First-principles data

## protolysis reaction HfCl4(g) + CH3C(O)OH(g) → Hf(CH3C(O)O)Cl3(g) + HCl(g)
PBE0-D3(BJ)//ωB97X-D3(BJ) results
remark: the same calculation in ωB97M-V missed its lab check on activation energies
enthalpy of the singlet transition state relative to the separated reactants at 298 K: -10.1 kJ/mol

## gas-phase ligand exchange Pt(MeCp)(CH3)3 + SiH(CH3)3 → PtH(MeCp)(CH3)2 + Si(CH3)4
ωB97M-V//ωB97X-D3(BJ) results
remark: not checked against measurements; part of the path wasn't followed, so the barrier may be higher; a far lower saddle may exist
enthalpy of the singlet transition state relative to the separated reactants at 298 K: 175.5 kJ/mol

## gas-phase proton-transfer reaction Nb(OH)2Cl3 + H2O → Nb(OH)3Cl2 + HCl
PW6B95-D3(BJ)//ωB97X-D3(BJ) results
remark: the same calculation in ωB97M-V missed its lab check on activation energies
enthalpy of the singlet transition state relative to the separated reactants at 298 K: 8.6 kJ/mol

## gas-phase abstraction Cu(P(CH3)3)(acac) + NH2 → Cu(CH3C(O)CHC(CH2)O)(P(CH3)3) + NH3, acac: acetylacetonate
PBE0-D3(BJ)//ωB97X-D3(BJ) results
remark: the same calculation in ωB97M-V missed its lab check on activation energies
enthalpy of the doublet transition state relative to the separated reactants at 298 K: 9.8 kJ/mol

## gas-phase abstraction Ti(CH3CH(CH3)O)4 + H → Ti(CH3CH(CH2)O)(CH3CH(CH3)O)3 + H2
r²SCAN-D4//ωB97X-D3(BJ) results
remark: the same calculation in ωB97M-V missed its lab check on activation energies
enthalpy of the doublet transition state relative to the separated reactants at 298 K: 9.6 kJ/mol

## gas-phase proton-transfer reaction RhF6 + H2O2 → Rh(OOH)F5 + HF
r²SCAN-D4//ωB97X-D3(BJ) results
remark: the same calculation in ωB97M-V missed its lab check on activation energies; part of the path wasn't followed, so the barrier may be higher
enthalpy of activation at 298 K relative to the separated reactants on the quartet path: -29.4 kJ/mol

## gas-phase reaction of Rh(hfac)(CO)2 with H2O to give RhH(hfac)(OH)(CO)2, hfac: hexafluoroacetylacetonate
PW6B95-D3(BJ)//ωB97X-D3(BJ) results
remark: the same calculation in ωB97M-V missed its lab check on activation energies
enthalpy of the singlet transition state relative to the separated reactants at 298 K: 185.8 kJ/mol

## gas-phase proton-transfer reaction GeH3F + HF → GeH2F2 + H2
r²SCAN-D4//ωB97X-D3(BJ) results
remark: the same calculation in ωB97M-V missed its lab check on activation energies
enthalpy of the singlet transition state relative to the separated reactants at 298 K: 105.3 kJ/mol

## gas-phase protolysis Pt(CH3)3Cp + N2H4 → Pt(NH2NH)(CH3)2Cp + CH4
ωB97M-V//ωB97X-D3(BJ) results
remark: this method missed its lab check on activation energies
enthalpy of the singlet transition state relative to the separated reactants at 298 K: 177.5 kJ/mol

## the gas-phase ligand exchange WOF4 + Ga(CH3)3 → WO(CH3)F3 + Ga(CH3)2F
ωB97M-V//ωB97X-D3(BJ) results
remark: not checked against measurements; a lower saddle may exist
enthalpy of the singlet transition state relative to the separated reactants at 298 K: 10.6 kJ/mol

## the gas-phase reaction Hf(CH3O)(MeCp)2(CH3) + SiH3NHSiH3 → Hf(N(SiH3)2)(CH3O)(MeCp)2 + CH4, second reactant: a molecular model of an imide bridge; surface modeled: silicon nitride
r²SCAN-D4//ωB97X-D3(BJ) results
remark: not checked against measurements
enthalpy of the singlet transition state relative to the separated reactants at 298 K: 64.0 kJ/mol

## gas-phase proton-transfer reaction MoO(OH)2Cl2 + H2O → MoO(OH)3Cl + HCl
ωB97M-V//ωB97X-D3(BJ) results
remark: this method missed its lab check on activation energies; the saddle lies below the separated products
enthalpy of the singlet transition state relative to the separated reactants at 298 K: 2.9 kJ/mol